First-principles data

Task: estimate the HSE result for Mg3ZnW4N8 (space group C2/m, #12) (remark: doubtful: it includes the strain energy of another functional's geometry).
Answer: energy of mixing from MgWN2 and ZnWN2 in the P63/mmc structure -1.308 meV/atom